Computed values

Compound, Space group, Method, Density of states within about 0.2 eV of the Fermi level [states/eV per atom]
Zr4NiGaN2, P-6m2, AM05, 0.693